Computed values

| crystal | system | functional | result |
|---|---|---|---|
| first transition state in the aqueous oxidation of the Si-P bond of SiH2(OH)-PH2 (a cluster model of phosphorus-doped silicon) by H2O2 with HF | 3 further explicit waters, etchant at 1 mol/L, its parts already together, multistep oxidation; at this point: Si-O forms and 2 H transfers | ωB97M-V/SMD//B3LYP-D4 | WBI of the Si–P bond to the leaving group 0.96; IAO partial charge of the central Si 0.97 e; leaving P atom charge (IAO) -0.17 e; Wiberg bond index of the forming Si–O bond 0.36 |
| third transition state in the aqueous cleavage of the Si-P bond of SiH2(OH)-PH2 (a cluster model of phosphorus-doped silicon) by water (helped by H3PO4) | 3 further explicit waters, etchant at 1 mol/L, associative path; at this point: Si-P breaks and 4 H transfers | ωB97M-V/SMD//B3LYP-D4 | WBI of the Si–P bond to the leaving group 0.30; IAO partial charge of the central Si 1.28 e; leaving P atom charge (IAO) 0.16 e |
| first transition state in the aqueous cleavage of the Si-P bond of SiH2(OH)-PH2 (a cluster model of phosphorus-doped silicon) by water (helped by NH3) | 3 further explicit waters, etchant at 1 mol/L, associative path; at this point: Si-O forms and H transfer | ωB97M-V/SMD//B3LYP-D4 | WBI of the Si–P bond to the leaving group 0.90; IAO partial charge of the central Si 1.01 e; leaving P atom charge (IAO) -0.20 e; Wiberg bond index of the forming Si–O bond 0.36 |